Simulation summary

* BaInRh (Pnma, orthorhombic): r²SCAN average Bader volume per Ba atom 26.2 Å³, average Bader volume per Rh atom 27.1 Å³, average Bader volume per In atom 24.1 Å³
* CdCu3Fe4O12 (Im-3, cubic): r²SCAN+U average Bader volume per Cu atom 8.8 Å³, average Bader volume per Cd atom 13.2 Å³, average Bader volume per Fe atom 7.1 Å³, average Bader volume per O atom 10.8 Å³
* Co2ScZr (P4/mmm, tetragonal): r²SCAN average Bader volume per Sc atom 11.0 Å³, average Bader volume per Zr atom 14.1 Å³, average Bader volume per Co atom 19.6 Å³
* Pd4GeSe8 (R-3m): r²SCAN average Bader volume per Pd atom 15.9 Å³, average Bader volume per Ge atom 15.5 Å³, average Bader volume per Se atom 26.2 Å³
* Fe4Rh5Au (P4/mmm): r²SCAN average Bader volume per Fe atom 10.2 Å³, average Bader volume per Rh atom 16.2 Å³, average Bader volume per Au atom 17.9 Å³
* Ca2Ir2ZnAl3 (Cm): r²SCAN average Bader volume per Ca atom 14.4 Å³, average Bader volume per Ir atom 36.9 Å³, average Bader volume per Zn atom 19.2 Å³, average Bader volume per Al atom 12.5 Å³
* Cu2MgSi2Sr (P-3m1, trigonal): r²SCAN average Bader volume per Sr atom 19.4 Å³, average Bader volume per Mg atom 5.4 Å³, average Bader volume per Cu atom 18.0 Å³, average Bader volume per Si atom 24.3 Å³
* Ga2La8Zn (C2/m, monoclinic): r²SCAN average Bader volume per La atom 30.1 Å³, average Bader volume per Zn atom 31.4 Å³, average Bader volume per Ga atom 33.5 Å³